{"compound": "HgZn2Te3", "space_group": "Imm2", "method": "hybrid DFT (HSE06)", "calculated direct band gap [eV]": 1.31}
{"compound": "Ba8Zr3Sb4O24", "space_group": "I4/mmm", "method": "DFT (r2SCAN)", "average volume per atom [Å³/atom]": 14.7}
{"compound": "KAlTi3O8", "space_group": "Cm, monoclinic", "method": "DFT (r2SCAN)", "average volume per atom [Å³/atom]": 11.3}
{"compound": "CuGa5Se4S4", "space_group": "P-42m, tetragonal", "experiment": "CuGa5Se4S4 (phase not stated): band gap = 1.6 eV (film, spray-pyrolysed)", "method": "r2SCAN+rVV10", "calculated energy gap [eV]": 0.89}